Calculated properties

## the gas-phase reaction NbCl5(NH3) → NbCl5 + NH3
a collision-limit estimate on ωB97M-V//PBE0-D3(BJ) results
remark: not checked against measurements
upper limit of log10 k∞ (k∞ in s⁻¹) at 200 °C: 5.1
upper limit of log10 k∞ (k∞ in s⁻¹) at 300 °C: 7.1
upper limit of log10 k∞ (k∞ in s⁻¹) at 400 °C: 8.5